We ran RPBE on TiRuP (P-62m) (remark: not checked against measurements; the phonons aren't converged; the lattice has imaginary phonons at 295 K in one or more functionals) and found that its electron-phonon coupling constant λ is 4.37, its transport electron-phonon coupling constant λ_tr (along a) is 3.86, its transport electron-phonon coupling constant λ_tr (along c) is 4.24 and its logarithmic average phonon energy ω_log is 8.23 meV.
We ran RPBE on monoclinic CoGe (C2/m) (remark: not checked against measurements) and found that its electron-phonon coupling constant λ is 0.279, its transport electron-phonon coupling constant λ_tr (xx, along a) is 0.281, its transport electron-phonon coupling constant λ_tr (yy, along b) is 0.244, its transport electron-phonon coupling constant λ_tr (zz) is 0.336 and its logarithmic average phonon energy ω_log is 16.7 meV.
When LuCu<sub>2</sub> (Imma) is calculated with DFT (PBEsol) (remark: not checked against measurements), the electron-phonon coupling constant λ is 0.344, the transport electron-phonon coupling constant λ_tr (along a) is 0.372, the transport electron-phonon coupling constant λ_tr (along b) is 0.319, the transport electron-phonon coupling constant λ_tr (along c) is 0.351 and the logarithmic average phonon energy ω_log is 10.1 meV.
When YCoGe<sub>2</sub> (Cmcm) is calculated with r2SCAN + SOC (remark: not checked against measurements), the electron-phonon coupling constant λ is 0.403, the transport electron-phonon coupling constant λ_tr (along a) is 0.386, the transport electron-phonon coupling constant λ_tr (along b) is 0.410, the transport electron-phonon coupling constant λ_tr (along c) is 0.403 and the logarithmic average phonon energy ω_log is 14.8 meV.